| crystal | space group | system | method | remark | result | measured |
|---|---|---|---|---|---|---|
| SiZn$_{2}$ | Fm$\bar{3}$m | (001) plane strained biaxially by +2% | PET-MAD-S 1.6 (machine-learned potential) | - | lowest zone-center optical phonon frequency (negative if imaginary) 119.8 cm^-1 | - |
| AuCsO$_{2}$ | C2/m | - | SevenNet-0+D3(BJ) (machine-learned potential) | - | lowest zone-center optical phonon frequency (negative if imaginary) 39.44 cm^-1 | - |
| Ba$_{4}$Ge$_{3}$O$_{10}$ | I4/mmm | -1.5% uniaxial strain parallel to [110] | PET-MAD-S 1.6+D3(BJ) (machine-learned potential) | - | lowest zone-center optical phonon frequency (negative if imaginary) 68.09 cm^-1 | - |
| CrB-type YSi | Cmcm | - | LDA | - | lowest zone-center optical phonon frequency (negative if imaginary) 153.0 cm^-1 | - |
| Y5Ge | C2/m | - | HSE06 | - | lowest zone-center optical phonon frequency (negative if imaginary) 28.11 cm^-1 | - |
| Hf2PbGeO8 | Cmmm | - | PBEsol | - | lowest zone-center optical phonon frequency (negative if imaginary) 84.62 cm^-1 | - |
| Hf2NbRh6Zn3 | Immm | - | MACE-MPA-0 (machine-learned potential) | - | lowest zone-center optical phonon frequency (negative if imaginary) 66.95 cm^-1 | - |
| CdAl4Sb4Se | R3m | - | PBEsol | - | lowest zone-center optical phonon frequency (negative if imaginary) 30.85 cm^-1 | - |
| Ag$_{2}$AlGaTe$_{6}$Zn$_{2}$ | P1 | at a pressure of 3 GPa | PBEsol | - | lowest zone-center optical phonon frequency (negative if imaginary) 24.59 cm^-1 | - |
| LiTiRhPb | F-43m | at 2.5 GPa | PBEsol | - | lowest zone-center optical phonon frequency (negative if imaginary) 170.6 cm^-1; average high-frequency dielectric constant 22.41; long-wavelength index of refraction (isotropic average) 4.734; refractive index difference n$_{e}$ − n$_{o}$ 0.000 | - |
| CdSiP2 | I-42d | at 1 GPa | r²SCAN | - | lowest zone-center optical phonon frequency (negative if imaginary) 68.85 cm^-1; directionally averaged lattice thermal conductivity κ$_{L}$ at room temperature 13.47 W/mK; lattice thermal conductivity κ$_{⊥}$ (normal to c) at room temperature 13.87 W/mK; phonon thermal conductivity along the c-axis at room temperature 12.66 W/mK; Tr(κ$_{L}$)/3 at room temperature with zero isotopic mass variance 13.90 W/mK | CdSiP2 (chalcopyrite, I-42d) at ambient pressure: thermal conductivity = 13.6 W/(m K) (single crystal) |
| Al$_{2}$O$_{5}$Zr | Cmcm | - | MACE-MPA-0 (machine-learned potential) | - | lowest zone-center optical phonon frequency (negative if imaginary) -66.17 cm^-1 | - |
| 1T-PtTe$_{2}$ | - | (0001) plane strained biaxially by -1.6% | SevenNet-0 (machine-learned potential) | - | lowest zone-center optical phonon frequency (negative if imaginary) 85.75 cm^-1 | - |
| InKS | P2$_{1}$/m | (001) plane strained biaxially by +1% | PBEsol | - | lowest zone-center optical phonon frequency (negative if imaginary) 50.97 cm^-1 | - |
| AlCu$_{2}$ | P2$_{1}$/m | - | HSE06 | - | lowest zone-center optical phonon frequency (negative if imaginary) 53.43 cm^-1 | - |
| Mn$_{4}$NiPd$_{3}$ | P4/mmm | - | r²SCAN | - | lowest zone-center optical phonon frequency (negative if imaginary) 76.37 cm^-1 | - |
| V2Al | Cmcm | +2% biaxial strain in the (010) plane | r²SCAN | - | lowest zone-center optical phonon frequency (negative if imaginary) 143.5 cm^-1 | - |
| GaIn$_{4}$P$_{4}$Sb | Imm2 | at a pressure of 6 GPa | r²SCAN | - | lowest zone-center optical phonon frequency (negative if imaginary) 26.39 cm^-1 | - |
| Sr2IrBiO6 | P-1 | - | SevenNet-l3i5 (machine-learned potential) | not the ground state | lowest zone-center optical phonon frequency (negative if imaginary) 59.70 cm^-1 | - |
| In2Ga2STe3 | P3m1 | - | LDA | - | lowest zone-center optical phonon frequency (negative if imaginary) 18.41 cm^-1 | - |
| Hf$_{5}$Zn | P$\bar{6}$2m | - | PBEsol | - | lowest zone-center optical phonon frequency (negative if imaginary) 67.69 cm^-1 | - |
| Ga$_{2}$O$_{6}$Sr$_{3}$ | I4/mmm | - | PET-MAD-S 1.6+D3(BJ) (machine-learned potential) | - | lowest zone-center optical phonon frequency (negative if imaginary) 86.81 cm^-1; directionally averaged lattice thermal conductivity κ$_{L}$ at room temperature 5.713 W/mK; lattice thermal conductivity κ$_{⊥}$ (normal to c) at room temperature 6.289 W/mK; phonon thermal conductivity along the c-axis at room temperature 4.563 W/mK; Tr(κ$_{L}$)/3 at room temperature with zero isotopic mass variance 5.726 W/mK | - |
| D022 Ni$_{3}$V | - | (001) plane strained biaxially by +1.5% | AM05 | - | lowest zone-center optical phonon frequency (negative if imaginary) 223.8 cm^-1 | - |
| Al$_{2}$In$_{3}$P$_{4}$Sb | Imm2 | ε = +1.6% along [100], all other strain components zero | SevenNet-0 (machine-learned potential) | - | lowest zone-center optical phonon frequency (negative if imaginary) 45.15 cm^-1 | - |